First-principles data

* amorphous In-Ga-Zn oxide (In:Ga:Zn = 10:1:1), O atom (bonded to 2 In and 1 Zn; 1.54 Å from the defect) at interstitial H (charge -1; as a hydroxyl; nearest metals In at 2.6 Å, In at 2.6 Å, In at 2.7 Å, In at 2.8 Å and In at 3.1 Å): r2SCAN (remark: such values missed their lab check; a learned potential made the glass; it may ionize in a larger cell; metals trap two of the electrons, and in HSE06 such forms are almost never as stable as charge +1; the sign means little, as η is near 1) nuclear quadrupole coupling constant C_Q of ¹⁷O 4.98 MHz, asymmetry parameter η of the electric field gradient tensor 0.95
* amorphous In-Zn oxide (In:Zn = 2:1), O atom (bonded to 3 In and 1 Zn; 3.70 Å from the defect) at interstitial H (charge +1; as a hydroxyl; nearest metals Zn at 2.4 Å, In at 2.5 Å, In at 2.6 Å, In at 2.7 Å and Zn at 2.8 Å): HSE06 on r2SCAN geometries (remark: such values missed their lab check; a learned potential made the glass) nuclear quadrupole coupling constant C_Q of ¹⁷O -2.33 MHz